Calculated properties

* amorphous InGaZnO<sub>4</sub> quenched at 3 K/ps, O vacancy with one H 4.1 Å away (charge 0; as H on metal; the missing O was bonded to 1 In, 1 Ga and 1 Zn; the metals nearest to the vacant site are In at 2.2 Å, Zn at 2.3 Å, In at 2.5 Å, Zn at 2.5 Å and Zn at 3.2 Å): r²SCAN (remark: not checked against measurements; a learned potential made the glass; the structure isn't a minimum in HSE06; it may ionize in a larger cell; this form is never the stable one in HSE06) In, Ga and H hyperfine-induced ESR width (SD of the full spectrum about its centre) 241.1 mT, overall ESR hyperfine broadening from In, Ga and H nuclei (standard deviation σ, single dominant nucleus excluded) 75.6 mT, PR_spin (fraction of cell, ≈170 atoms) 0.090